Calculations on Hf5Bi4 (I4/m) with DFT-HSE06 yield a DOS near EF (about ±0.4 eV) of 0.751 states/eV per atom.